Simulation summary

Calculations on one H2 molecule interacting with a free-standing graphene sheet with a ring hexavacancy whose 6 edge atoms are each bonded to one H atom with transition-state theory on rev-vdW-DF2 on r2SCAN+rVV10 geometries (remark: not checked against measurements; rough, by a factor of ten or more; no tunnelling) yield a log10 k (through-sheet barrier-crossing rate k in s⁻¹ per opening, from gas at 1 bar, 25 °C) of -5.4 and a log10 k (through-sheet barrier-crossing rate k in s⁻¹ per opening, from gas at 1 bar, 400 °C) of 1.5.